First-principles data

Ge, (001) slab, 5.8 Å film with H-terminated surfaces by HSE06 hybrid DFT -> electron affinity (EA) 2.90 eV